DFT results

formula & case & method & remark & highest filled level relative to the polar Pca21 phase's (aligned at the anions) [eV] & lowest empty level relative to the polar Pca21 phase's (aligned at the anions) [eV] \\
\hline
non-polar orthorhombic (Pbcn) Hf0.5Zr0.5O2 with Al on 3.12% of the cation sites and H on 1.56% of the anion sites & stress-free, one quasi-random Zr16Hf15AlO63H cell & HSE06 on r2SCAN+rVV10 geometries & not checked against measurements & -0.11 & 0.15 \\
Cr-doped tetragonal (P42/nmc) Hf0.5Zr0.5O2 with Cr on 18.8% of cation sites and compensating vacancies on 4.69% of O sites & no applied stress, one SQS realization with cell contents Hf13Zr13Cr6O61 & HSE06 on r2SCAN+rVV10 geometries & not checked against measurements; the tetragonal cell is distorted, and is tetragonal only on average; an electronic state is unsure & 0.25 & -0.32 \\
monoclinic (P21/c) Hf0.25Zr0.75O2 with Gd on 6.25% of the cation sites and compensating vacancies on 1.56% of the O sites & stress-free, one quasi-random Zr23Hf7Gd2O63 cell & HSE06 on r2SCAN+rVV10 geometries & not checked against measurements; 4f levels left out & 0.04 & 0.41 \\
tetragonal polymorph of HfO2 (P42/nmc) with 3.12% of its cation sites taken by La and 3.12% by P & no applied stress, one SQS realization with cell contents Hf30LaPO64 & HSE06 on r2SCAN+rVV10 geometries & not checked against measurements; the tetragonal cell is distorted, and is tetragonal only on average & -0.27 & 0.19 \\